Compound; Symmetry; System; Method; Result; observed
Y2Mn4GaGe3; Amm2; -; r²SCAN; "D_calc 6.29 g/cc; ΔE vs. competing phases 2 meV/atom; atomization energy per atom 4.13 eV/atom; electronic density of states at the Fermi level N(EF) 0.58 per eV per atom"; -
Hg1 O11 Ta4; Ima2; -; HSEsol; calculated bandgap 4.58 eV; -
Bi1 Mg3 Pd4 Sc1 Te3; P-43m; -; r²SCAN+rVV10; "elastic shear modulus 31 GPa; elastic modulus 83 GPa"; -
NiB; P63/mmc; -; r²SCAN; calculated bandgap 0.00 eV; NiB (Cmcm): band gap 0 eV (metallic, no gap)
Fe1 Hf2 In1 O6; P2_1/c; -; r²SCAN+U; average volume per atom 13.7 Å^3/atom; -
Sc1 W1; R-3m; -; r²SCAN; average volume per atom 19.4 Å^3/atom; -
Co1 Mo1 N2; P6_3/mmc; -; r²SCAN; formation energy per atom -0.25 eV/atom; -
Ir1 O6 Sn2; P2_1/c; -; r²SCAN+rVV10; average volume per atom 11.5 Å^3/atom; -
B2 Ca1 O4; P2_1; -; r²SCAN; formation energy per atom -2.89 eV/atom; B2 Ca1 O4 (orthorhombic, Pbcn): formation enthalpy -2031 kJ/mol
CuGaSe2; P-4m2; (001) surface; r²SCAN; ionisation energy 4.76 eV; -
N6 O2 W5; P6_3mc; -; HSE06; "elastic modulus E at the HSE06 level 344 GPa; modulus of rigidity from HSE06 133 GPa; bulk modulus K at the HSE06 level 278 GPa; longitudinal acoustic impedance ρv_L 73.4 MRayl"; -
Ag2 F4 Sr1; P4/mmm; -; r²SCAN+rVV10; "D_calc 6.26 g/cc; ΔE vs. competing phases 22 meV/atom; atomization energy per atom 4.16 eV/atom"; -
Ga1 Nb1 O4; I4_1/a; -; HSE06; calculated smallest valence-to-conduction band separation at the same k-point 4.59 eV; -
C1 Mg1 O5 Si1; Pmmn; -; r²SCAN+rVV10; average volume per atom 13.1 Å^3/atom; -
Fe3 Ga1 Ni2 O8; R3m; -; r²SCAN+U; "maximum on-site magnetic moment 3.98 μB; μ_0M_s 1.18 T; magnetic energy difference ΔE = E_other − EFM (lowest-energy other order) -35 meV per magnetic atom"; -
Ti4VNi2Cu; P4/mmm; -; r²SCAN; formation energy per atom -0.19 eV/atom; -
Mo1 Pt2 Ti1; Cmcm; -; r²SCAN; "D_calc 14.57 g/cc; ΔE vs. competing phases 37 meV/atom; atomization energy per atom 6.12 eV/atom; electronic density of states at the Fermi level N(EF) 0.44 per eV per atom"; -
strontianite (SrCO3); Pnma; -; r²SCAN; "fully quasi-harmonic mean linear thermal expansivity at T = 300 K computed with r2SCAN 20.8 ×10⁻⁶ K⁻¹; fraction of the positive contribution to thermal expansion canceled by modes with negative Grüneisen parameters at 300 K (r2SCAN) 0.00 %; lowest linear thermal expansion coefficient in any direction at 300 K (r2SCAN) 9.4 ×10⁻⁶ K⁻¹; maximum directional CTE α_max (r2SCAN, 300 K) 36.7 ×10⁻⁶ K⁻¹"; -
Cu4 O4 V1; P2_1/m; -; r²SCAN+U; average volume per atom 11.1 Å^3/atom; -
Al2 O5 Ta1; P-1; -; r²SCAN; formation energy per atom -3.06 eV/atom; -
FeB3; C2/m; -; r²SCAN+DMFT at 600 K with a fixed double counting, paramagnetic; "DMFT gap in the paramagnetic phase 0.0 eV; max. local √⟨m_z²⟩ (DMFT) 1.83 μB; DMFT long-time local moment along one axis in the paramagnetic state, maximum over sites 0.55 μB"; -
Nb2 Se5 Ta1; Cmcm; -; r²SCAN+rVV10; "D_calc 7.45 g/cc; ΔE vs. competing phases -3 meV/atom; atomization energy per atom 5.44 eV/atom; electronic density of states at the Fermi level N(EF) 0.40 per eV per atom"; -
Br1 Cl2 Fe1(111) slab; C2/c; -; r²SCAN+U+rVV10; surface energy per unit area 0.14 J m-2; -
Au2 O3 S1 Se3; P1; -; r²SCAN+rVV10; formation energy per atom -0.57 eV/atom; -
Ga1 Mo1 O5 Zn2; P6_3/mmc; -; r²SCAN+U; formation energy per atom -1.91 eV/atom; -
Ga2 La1 O6 Y1; C2/c; -; r²SCAN+rVV10; "D_calc 5.57 g/cc; ΔE vs. competing phases 41 meV/atom; atomization energy per atom 6.20 eV/atom"; -
Ti8N; Fm-3m; -; r²SCAN; formation energy per atom -0.41 eV/atom; -
Cl7 Sb1 Zn1; C2/m; -; r²SCAN+rVV10; "D_calc 3.22 g/cc; ΔE vs. competing phases -1 meV/atom; atomization energy per atom 2.60 eV/atom"; -
Al1 As1 Ga1 P1; R3m; -; AFQMC on cohesion (with the RPA's size correction); "AFQMC cohesive energy 3.82 eV/atom; correlation share of E_coh 43 %"; -
As1 Nb1 O3; P-1; -; PET-MAD, harmonic, on a structure that the potential relaxed and DFT didn't; "wavenumber of the lowest-lying q = 0 optical phonon computed with an ML potential (negative for an unstable mode) 9 cm⁻¹; highest Γ-point phonon frequency without LO-TO splitting (machine-learning potential) 880 cm⁻¹; phonon ω_min over cell-doubling q (ML potential, < 0 if imaginary) 6 cm⁻¹; largest imaginary phonon frequency from a machine-learning potential (given as negative, 0 if none) 0 cm⁻¹; MLIP maximum phonon frequency 905 cm⁻¹; first moment of the normalised phonon DOS from a machine-learned potential 326 cm⁻¹"; -
Ni6 O8 Pt1; Fm-3m; -; r²SCAN+U; D_calc 7.51 g/cc; -
Ba2 Hf1 O1 S3; I4/mmm; -; r²SCAN; "D_calc 5.40 g/cc; ΔE vs. competing phases 28 meV/atom; atomization energy per atom 5.78 eV/atom"; -